First-principles data

## C10H12N4O (No. 13)
r2SCAN+rVV10 results
average Bader charge of C: 0.28 e
average Bader charge of H: 0.24 e
average Bader charge of O: -1.26 e
average Bader charge of N: -1.11 e

## NiIrCu14 (Amm2)
r2SCAN meta-GGA results
average Bader charge of Ni: 0.02 e
average Bader charge of Ir: -0.68 e
average Bader charge of Cu: 0.05 e

## HfZrBiP (hafnium zirconium bismuth phosphide) (No. 164)
r2SCAN meta-GGA results
average Bader charge of Hf: 1.59 e
average Bader charge of Zr: 1.55 e
average Bader charge of Bi: -1.17 e
average Bader charge of P: -1.98 e

## Sr2NiRh3Sb4 (P-4m2)
r2SCAN meta-GGA results
average Bader charge of Sr: 1.41 e
average Bader charge of Ni: -0.21 e
average Bader charge of Rh: -0.83 e
average Bader charge of Sb: -0.03 e

## Ba6Ni25S27 (barium nickel sulfide) (No. 221)
r2SCAN meta-GGA results
average Bader charge of Ba: 1.46 e
average Bader charge of Ni: 0.53 e
average Bader charge of S: -0.82 e

## Ba-Rh-Ga compound BaRh2Ga3 (No. 63)
r2SCAN meta-GGA results
average Bader charge of Ba: 1.19 e
average Bader charge of Rh: -0.82 e
average Bader charge of Ga: 0.15 e

## Pt-Zr-In compound Pt2ZrIn (No. 194)
r2SCAN meta-GGA results
average Bader charge of Pt: -1.27 e
average Bader charge of Zr: 1.87 e
average Bader charge of In: 0.67 e

## Zr-Rh-Cu compound Zr4RhCu (No. 65)
r2SCAN meta-GGA results
average Bader charge of Rh: -1.91 e
average Bader charge of Cu: -1.07 e

## Au7GaSn2Sb2 (gold gallium tin antimonide) (No. 139)
r2SCAN meta-GGA results
average Bader charge of Au: -0.46 e
average Bader charge of Ga: 0.67 e
average Bader charge of Sn: 0.77 e
average Bader charge of Sb: 0.50 e

## Sc-Zn-Al compound Sc2ZnAl5 (No. 55)
r2SCAN meta-GGA results
average Bader charge of Sc: 1.29 e
average Bader charge of Zn: -0.81 e
average Bader charge of Al: -0.35 e

## CoNiZn6 (I4/mmm)
r2SCAN meta-GGA results
average Bader charge of Co: -0.07 e
average Bader charge of Ni: -0.33 e
average Bader charge of Zn: 0.07 e

## LuHfH4 (lutetium hafnium hydride) (No. 123)
r2SCAN meta-GGA results
average Bader charge of Lu: 1.65 e
average Bader charge of Hf: 1.61 e
average Bader charge of H: -0.81 e

## La2Pd3AuAs4 (lanthanum palladium gold arsenide) (No. 115)
r2SCAN meta-GGA results
average Bader charge of La: 1.66 e
average Bader charge of Pd: -0.43 e
average Bader charge of Au: -0.51 e
average Bader charge of As: -0.38 e

## Ca2Pd2Ge3 (calcium palladium germanide) (No. 63)
r2SCAN meta-GGA results
average Bader charge of Ca: 1.39 e
average Bader charge of Pd: -0.61 e
average Bader charge of Ge: -0.52 e

## Na2LiVO4 (sodium lithium vanadium oxide) (No. 31)
r2SCAN meta-GGA results
average Bader charge of Na: 0.88 e
average Bader charge of Li: 0.90 e
average Bader charge of V: 2.24 e
average Bader charge of O: -1.22 e

## Fr2GaAlSe4 (francium gallium aluminum selenide) (No. 5)
r2SCAN+rVV10 results
average Bader charge of Fr: 0.83 e
average Bader charge of Ga: 1.06 e
average Bader charge of Al: 2.23 e
average Bader charge of Se: -1.24 e

## AcKSe4Si (No. 11)
r2SCAN+rVV10 results
average Bader charge of K: 0.84 e
average Bader charge of Ac: 2.03 e
average Bader charge of Si: 2.26 e
average Bader charge of Se: -1.28 e

## Ba-Pd-Cu compound BaPdCu (No. 187)
r2SCAN meta-GGA results
average Bader charge of Ba: 1.26 e
average Bader charge of Pd: -0.92 e
average Bader charge of Cu: -0.34 e

## Ba-Rh-Sn compound BaRh2Sn3 (No. 63)
r2SCAN meta-GGA results
average Bader charge of Ba: 1.20 e
average Bader charge of Rh: -0.80 e
average Bader charge of Sn: 0.13 e

## Cu3Ti4O12 (copper titanium oxide) (No. 204)
r2SCAN meta-GGA results
average Bader charge of Cu: 1.31 e
average Bader charge of Ti: 2.37 e
average Bader charge of O: -1.12 e

## Ca-Ag-Sn compound Ca2Ag9Sn (No. 166)
r2SCAN meta-GGA results
average Bader charge of Ca: 1.39 e
average Bader charge of Ag: -0.30 e
average Bader charge of Sn: -0.06 e

## Au-Al compound Au7Al3 (No. 186)
r2SCAN meta-GGA results
average Bader charge of Au: -0.84 e
average Bader charge of Al: 1.97 e

## AgTiF6 (silver titanium fluoride) (No. 2)
r2SCAN meta-GGA results
average Bader charge of Ag: 1.38 e
average Bader charge of Ti: 2.55 e
average Bader charge of F: -0.65 e

## Li2CrV(P2O7)2 (P1)
r2SCAN+U results
average Bader charge of Li: 0.92 e
average Bader charge of Cr: 2.01 e
average Bader charge of V: 2.07 e
average Bader charge of P: 3.89 e
average Bader charge of O: -1.53 e

## Sr2AgRhO5 (strontium silver rhodium oxide) (No. 63)
r2SCAN meta-GGA results
average Bader charge of Ag: 0.76 e
average Bader charge of Sr: 1.59 e
average Bader charge of Rh: 1.57 e
average Bader charge of O: -1.10 e

## CaF6Te (No. 225)
r2SCAN meta-GGA results
average Bader charge of Ca: 1.72 e
average Bader charge of Te: 2.82 e
average Bader charge of F: -0.76 e

## Y-Ti-Rh compound Y2TiRh2 (No. 15)
r2SCAN meta-GGA results
average Bader charge of Y: 1.56 e
average Bader charge of Ti: 0.84 e
average Bader charge of Rh: -1.98 e

## Sr2ScPt4Sn3 (P-4m2)
r2SCAN meta-GGA results
average Bader charge of Sr: 1.43 e
average Bader charge of Sc: 1.57 e
average Bader charge of Pt: -1.41 e
average Bader charge of Sn: 0.40 e

## RbLiPb2Cl6 (R3)
r2SCAN+rVV10 results
average Bader charge of Rb: 0.86 e
average Bader charge of Li: 0.92 e
average Bader charge of Pb: 1.33 e
average Bader charge of Cl: -0.74 e

## YAlS3 (yttrium aluminum sulfide) (No. 148)
r2SCAN meta-GGA results
average Bader charge of Y: 2.04 e
average Bader charge of Al: 2.36 e
average Bader charge of S: -1.47 e

## Ta-Nb-W compound TaNb5W2 (No. 139)
r2SCAN meta-GGA results
average Bader charge of Ta: -0.15 e
average Bader charge of Nb: 0.33 e
average Bader charge of W: -0.76 e

## F6FeSi (No. 2)
r2SCAN+U results
average Bader charge of Fe: 1.67 e
average Bader charge of Si: 3.42 e
average Bader charge of F: -0.85 e